Simulation summary

compound, symmetry, case, functional, result, experiment
ordered In0.5Al0.5P0.5Sb0.5, P3m1, -, DFT (PBEsol), a-axis length 4.247 Å; lattice parameter c 6.967 Å; theoretical density 4.494 g/cm3; average nearest-neighbour interatomic distance 2.492 Å, -
Hf2 O8 Sn1 Zr1, P1, +1.6% [001] uniaxial strain, DFT (PBEsol), a-axis length 5.071 Å; cell parameter along the b axis 5.112 Å; lattice parameter c 5.450 Å; theoretical density 8.242 g/cm3; average nearest-neighbour interatomic distance 2.040 Å; shortest bond length from Zr to its first coordination sphere 2.040 Å, -
ordered W0.5Mo0.5Se2, Pmma, ε_biax = +2% in the (100) plane, PBE+D3(BJ), a-axis length 12.66 Å; cell parameter along the b axis 3.346 Å; lattice parameter c 5.796 Å; theoretical density 8.060 g/cm3; average nearest-neighbour interatomic distance 2.543 Å; shortest bond length from W to its first coordination sphere 2.541 Å, -
2H-BaMnO3, P63/mmc, -1.5% biaxial strain in the (0001) plane, DFT (PBEsol), a-axis length 5.577 Å; lattice parameter c 4.886 Å; theoretical density 6.063 g/cm3; average nearest-neighbour interatomic distance 2.083 Å; shortest bond length from Mn to its first coordination sphere 1.905 Å; largest Mn–ligand distance in the first coordination shell 1.905 Å, "unstrained BaMnO3 (2H-BaNiO3 type, P63/mmc): a = 5.699, c = 4.815 Å; unstrained BaMnO3 (β, hexagonal, P63/mmc): density 6.11 g/cm³ (X-ray density)"
Sn1 Te4 Zr1, -, "2D slab, uniaxial ε = +2.4% along the shortest lattice translation", DFT (LDA), a-axis length 3.974 Å; cell parameter along the b axis 7.047 Å; average nearest-neighbour interatomic distance 2.879 Å; height difference Δz between the highest and lowest atoms 3.519 Å; shortest bond length from Zr to its first coordination sphere 2.864 Å; largest Zr–ligand distance in the first coordination shell 2.874 Å, -
SnGe2SiO8, C2/m, -1.5% biaxial strain in the (001) plane, DFT (LDA), a-axis length 8.568 Å; cell parameter along the b axis 5.736 Å; lattice parameter c 4.512 Å; theoretical density 6.292 g/cm3; average nearest-neighbour interatomic distance 1.819 Å; shortest bond length from Sn to its first coordination sphere 2.006 Å, -
ordered Zn0.5Cd0.5Rh2O4, F-43m, -, DFT (PBEsol), a-axis length 8.641 Å; theoretical density 7.385 g/cm3; average nearest-neighbour interatomic distance 2.037 Å, -
Ir1 O6 V3, R3m, ε_biax = -1.5% in the (0001) plane, DFT (PBE), a-axis length 5.986 Å; lattice parameter c 20.40 Å; theoretical density 3.471 g/cm3; average nearest-neighbour interatomic distance 1.753 Å; shortest bond length from O to its first coordination sphere 1.698 Å; largest O–ligand distance in the first coordination shell 1.819 Å, -
W2Co2CS, Pmn21, +2% uniaxial strain along [010], DFT (PBE), a-axis length 3.846 Å; cell parameter along the b axis 5.344 Å; lattice parameter c 6.684 Å; theoretical density 12.80 g/cm3; average nearest-neighbour interatomic distance 2.052 Å; shortest bond length from Co to its first coordination sphere 1.938 Å, -
In1 Na5 S2 Se2, P21, -, DFT (PBEsol), a-axis length 6.813 Å; cell parameter along the b axis 9.098 Å; lattice parameter c 7.898 Å; theoretical density 3.065 g/cm3; average nearest-neighbour interatomic distance 2.662 Å; β (conventional cell) 90.11 °, -
Co5 Pd1, P-6m2, ε_biax = +2.4% in the (11-20) plane, DFT (PBE), a-axis length 2.606 Å; lattice parameter c 12.60 Å; theoretical density 9.182 g/cm3; average nearest-neighbour interatomic distance 2.487 Å; shortest bond length from Pd to its first coordination sphere 2.526 Å; largest Pd–ligand distance in the first coordination shell 2.733 Å, -
rock-salt AgBr, Fm-3m, at 2 GPa, DFT (r2SCAN), a-axis length 5.708 Å; theoretical density 6.708 g/cm3; average nearest-neighbour interatomic distance 2.854 Å; shortest bond length from Ag to its first coordination sphere 2.854 Å; largest Ag–ligand distance in the first coordination shell 2.854 Å; (V − V0)/V0 -3.881 %, "AgBr (bromyrite, Fm-3m) at ambient pressure: density 6.5 g/cm³ (calculated from X-ray cell); AgBr (sodium chloride structure, Fm-3m) at ambient pressure: a = 5.77 Å (298 K)"
R8 elemental silicon, -, -1% [0001] uniaxial strain, DFT (PBE), a-axis length 9.476 Å; lattice parameter c 5.607 Å; theoretical density 2.567 g/cm3; average nearest-neighbour interatomic distance 2.367 Å; shortest bond length from Si to its first coordination sphere 2.362 Å; largest Si–ligand distance in the first coordination shell 2.427 Å, unstrained Si (Fd-3m): density 2.33 g/cm³ (bulk)
Mn2 O9 S3, P63/m, -, PBE+U, a-axis length 8.082 Å; lattice parameter c 7.731 Å, -
GeSc4Te7, P-3m1, -0.8% biaxial strain in the (0001) plane, rev-vdW-DF2, a-axis length 4.095 Å; lattice parameter c 23.85 Å; theoretical density 5.493 g/cm3; average nearest-neighbour interatomic distance 2.880 Å; shortest bond length from Te to its first coordination sphere 2.830 Å; largest Te–ligand distance in the first coordination shell 3.043 Å, -
Cl1 P1 W1, P-6m2, -, rev-vdW-DF2, a-axis length 3.030 Å; lattice parameter c 13.19 Å; theoretical density 7.926 g/cm3; average nearest-neighbour interatomic distance 2.514 Å, -